wurtzite gallium nitride, Sn incorporated on the Ga sublattice paired with Mn incorporated on the Ga sublattice, net spin 4 μB at charge +1 and 5 μB at charge 0 | HISS + one-dimensional multiphonon theory with HSE06 coupling (remark: such values missed their lab check badly, and real capture can be far faster) | direct multiphonon hole capture cross-section at 300 K, charge state 0: 6.7e-17 cm²
AlH(N(CH₃)₂)* → Al(N(CH₃)₂)* + H* on Al-terminated Ni₂Al₃(10-11) | rev-vdW-DF2 (remark: an earlier saddle may be higher) | breaking Al-H bond distance at the TS: 2.88 Å | ν‡ (magnitude of the imaginary frequency, fixed slab): 269 cm⁻¹ | transition-state net Bader charge of the adsorbate: -1.17 e | ZPE(TS) − ZPE(reactant state): -0.05 eV
La-doped polar orthorhombic Hf₀.₂₅Zr₀.₇₅O₂ (Pca2₁) with La on 12.5% of cation sites and charge-compensating vacancies on 3.12% of O sites, stress-free, one quasi-random Zr21Hf7La4O62 cell, single domain, axis 1 the long one and 3 along the polarization as counted from fluorite | r2SCAN (remark: not checked against measurements; the polar phase is strongly distorted) | piezoelectric strain coefficient d33: -0.6 pm/V | piezoelectric strain coefficient d31: -1.4 pm/V | piezoelectric strain coefficient d32: -1.6 pm/V | piezoelectric strain coefficient d15: 0.1 pm/V | piezoelectric strain coefficient d24: 9.6 pm/V | film piezoelectric modulus d33,f under substrate clamping, along c: -1.56 pm/V
a single Al adatom on Ir(111) under 1.5% of biaxial compression | r2SCAN+rVV10 (remark: not checked against measurements) | surface migration energy by the hopping mechanism, easiest direction: 0.218 eV
amorphous InGaO_x (In/Ga = 2/1), O atom (of a hydroxyl; neighbours In at 2.13 Å (which has 6 O), In at 2.29 Å (6 O), In at 2.31 Å (5 O); H at 0.989 Å; 0.99 Å from the defect) at interstitial H (charge +1; as a hydroxyl; nearest metals In at 2.3 Å, In at 2.6 Å, In at 2.7 Å, In at 2.7 Å and Ga at 3.0 Å) | r2SCAN ΔSCF (remark: a learned potential made the glass; without the cell's charged background, about 0.2 eV higher per unit of positive charge) | ΔBE(O 1s) relative to the O mean in the defect-free film: 1.14 eV
amorphous SiO₂ with 4.1 F atoms/nm², C atom (bonded to 3 H and C; one of 3 alike) of intact adsorbed (3-aminopropyl)triethoxysilane, coverage 0.69 per nm² | PBEsol ΔSCF on r2SCAN+rVV10 geometries (remark: not checked against measurements; one small patch, and a learned potential made the glass; the surface is metastable, as it has a lower form) | core-level C 1s binding-energy shift (relative to C bonded to 3 H and C in gaseous APTES): 0.58 eV
diamond cubic Si [Fd-3m], Sn on Si's site next to interstitial Co, charge +1, spin 1, about C2v symmetry | r2SCAN on HSE06 geometries | combined contribution of all cobalt atoms to the net spin magnetisation: 1.64 electrons | combined contribution of all silicon atoms to the net spin magnetisation: 0.37 electrons | combined contribution of all tin atoms to the net spin magnetisation: -0.01 electrons
CrO₂Cl₂ + AlH(CH₃)₂ → CrH(O)₂Cl + Al(CH₃)₂Cl (gas-phase ligand exchange) | PW6B95-D3(BJ)//ωB97X-D3(BJ) (remark: not checked against measurements; a species has a lower, rearranged form) | enthalpy of reaction at 298 K: -83.0 kJ/mol
ZrSiO4 [I41/amd], Rh on Zr's site | r2SCAN (remark: this charge state isn't settled) | Bader charge of the Rh atom in charge state -2: 1.31 e
reaction Ru(Me-amd)2(CO)2* → Ru(CH3NC(CH3)NCH2)(Me-amd)(CO)2* + H* on Ru(0001) precovered with 13.2 Al per nm², 1.59 nm² cell, Me-amd: N,N'-dimethylacetamidinate | RPBE//rev-vdW-DF2 (remark: the barrier may be too high, as the path starts above the reactants' lowest state; the surface itself rearranges; the layer rearranges into a higher form than its reference, and a lower one may exist; the search may have missed a lower arrangement of the layer) | apparent activation barrier, referenced to the gas-phase reactant: 2.78 eV
wurtzite Al₀.₆₇Sc₀.₃₃N(0001) film sandwiched between two Pd(110) electrodes under short-circuit boundary conditions, 8 cation planes thick, ordered alloy with zigzag chains of the rarer cation, fcc Pd strained to fit the film, abrupt single-domain model, planes counted from the interface that the polarization points away from | r2SCAN+rVV10 (remark: not checked against measurements; the electrode is strained by up to 5.6%; an electrode reconstructed) | out-of-plane polar cation–anion displacement in cation layer 1: 0.39 Å | out-of-plane polar cation–anion displacement in cation layer 2: 0.47 Å | out-of-plane polar cation–anion displacement in cation layer 3: 0.47 Å | out-of-plane polar cation–anion displacement in cation layer 4: 0.47 Å | out-of-plane polar cation–anion displacement in cation layer 5: 0.47 Å | out-of-plane polar cation–anion displacement in cation layer 6: 0.47 Å
initially clean rutile SnO₂(110) with 3.1 adsorbed HF molecules per nm², removal of one surface atom as SnF4(g), 1.29 nm² cell | rev-vdW-DF2//r2SCAN+rVV10 (remark: not checked against measurements; an upper bound; sensitive to the slab's thickness) | lowest removal energy found among the sites, with any ligands supplied by the surface: 7.53 eV
diamond(111), with one H on each top C atom, after adsorbing 2.3 HF per nm², 0.88 nm² cell | r2SCAN+rVV10 (remark: a rebuilt layer, which a real surface needn't reach) | average Bader charge on added H atoms coordinated to 1 F: 0.74 e | average H–F bond length of added H bonded to 1 F: 0.939 Å
clean GaP(110), etch step *GaF2 + F2(g) → *GaF2-F + F (on 1 P), where F is shared with Ga (F2 splitting its F-F bond; once the site has reacted with 2 F2), 1.25 nm² cell | HSE06-D3(BJ)//r2SCAN+rVV10 (remark: not checked against measurements; a surface atom is also pulled from its site) | energy of reaction (infinitely separated reactants to product): -5.92 eV
MoN [Pnma], Na migration by the vacancy mechanism, on Mo's site, paired with a vacancy of Mo, axes b < c < a | RPBE on r2SCAN geometries (remark: not checked against measurements; the perfect host can distort, which makes this less sure; a structure wasn't relaxed in its final electronic state) | solute–vacancy binding enthalpy at 0 K (positive when the pair is bound): 0.25 eV
OH-terminated m-ZrO₂(-111) (4.5 bridging OH nm⁻²), surface Zr atom (bonded to 6 O, and to O of the adsorbate; 1.5 Å below the adsorbate-free surface's top heavy atom; one of 2 alike) beside reacted 2,2,6,6-tetramethyl-3,5-heptanedione (enol) (split into C11H19O2 (on Zr) and H (on O)), coverage 0.56 per nm² | r2SCAN ΔSCF on r2SCAN+rVV10 geometries (remark: its lab check passed, but had no case like this; its calibration, in a metal, may not carry over; other products may be lower; less sure for a transition metal in a compound) | Zr 3d5/2 BE (vs. E_vac of the adsorbate-free surface, one-point calibration to experiment): 186.12 eV
tetragonal CuAl₂ (copper dialuminide) [I4/mcm, No. 140], randomly distributed Ge_Al substitutional defects, 11.9 per 100 lattice sites, or 18% of the Al sites, atoms at rest, averaged over directions | r2SCAN + Kubo-Greenwood on PBEsol geometries | ρ_res: 14.8 uOhm cm | specific residual resistivity of the defects ρ0/c: 1.2 μΩ cm per % of sites
monoclinic InGaZnO₄ (IGZO) [P2/m, No. 10], F interstitial paired with Hf incorporated on the In sublattice, with its cations ordered, on the In site with 6 O neighbours at a mean 2.19 Å, net spin 1 μB at charge +1 and 0 μB at charge 0, in a metastable form at charge 0 | HISS | configuration-coordinate difference ΔQ between the q = +1 and q = 0 equilibrium geometries: 3.87 amu^½ Å | max. atomic displacement, +1/0: 0.22 Å
amorphous Zr2Al2O7, one H2 molecule, at one cell's lowest site, centred 2.26 Å from the nearest atom of the undisturbed glass, closest contact H to O 2.01 Å | r2SCAN+rVV10 (remark: not checked against measurements; a learned potential made the glass; for the intact gas, which may also react with the glass) | binding energy of the dissolved species in the host (free gas as zero, negative if bound): 0.12 eV | zero-point energy correction to the solution energy: 0.18 eV
SiHI2 adsorbed on Ni-terminated δ-Ni2Si(100) (axes b < a < c) precovered with 5.7 CO per nm², 1.05 nm² cell | r2SCAN+rVV10//rev-vdW-DF2 (remark: the same calculation in rev-vdW-DF2 missed its lab check on clean surfaces; the layer rearranges into a higher form than its reference, and a lower one may exist; an adsorbed state may be short-lived) | ΔE_ads relative to the clean surface (positive = weaker adsorption): 0.95 eV
a Si dangling bond (backed by two Si and one O) with added NH2 near the interface of HfO2/SiO2 on Si(001), 0.5 Å into the Si from interface 4, the lower (001) face of Si against SiO2 | HISS (remark: one site in one model; the site was built around H, so may be tight; a lower structure may be missing; its depth differs with its charge; not checked against measurements) | binding energy with respect to a gas-phase NH₂ radical, positive when bound, with charge q = 0 before and after: 4.37 eV | binding energy of NH₂ (positive for bound) referenced to the free NH₂ radical, EF at the valence-band maximum of Si: 4.02 eV | energy released on binding a free NH₂ radical, Fermi level at the middle of the Si band gap: 4.37 eV | binding energy of NH₂ relative to the free radical (positive = bound), Fermi energy at the Si conduction band edge: 4.37 eV
orthorhombic HfO₂ (hafnium oxide) [Pca2₁, No. 29], Ti incorporated on the Hf sublattice paired with Al incorporated on the Hf sublattice, charge 0, spin 1/2, about C1 symmetry, nucleus: Hf with 7 O at 2.02 to 2.26 Å, 2.23 Å from the atom with the most spin | HSE06 (remark: a lower, rearranged state exists; the electron may be partly the host's own) | local spin population from Voronoi analysis: -0.007 electrons | d contribution to the site's PAW-sphere spin magnetisation: -0.007 electrons
amorphous GaZnO_x (Ga/Zn = 5/1), Ga atom (bonded to 4 O; 3.28 Å from the defect) at interstitial H (charge -1; as H on metal; nearest metals Ga at 1.6 Å, Ga at 1.6 Å, Ga at 2.9 Å, Ga at 3.0 Å and Ga at 3.3 Å) | HSE06 on r2SCAN geometries (remark: such values missed their lab check; a learned potential made the glass; usually not the lowest form at this charge) | nuclear quadrupole coupling constant C_Q of ⁷¹Ga: 9.8 MHz
antipolar orthorhombic (Pbca) Hf0.5Zr0.5O2 with Mg on 6.25% of the cation sites and compensating vacancies on 3.12% of the O sites, clamped to the polar phase's (111) plane at -2% biaxial strain, in its own lowest orientation, one quasi-random Hf15Zr15Mg2O62 cell | LDA (remark: not checked against measurements) | calculated bandgap (counting any defect levels): 3.7 eV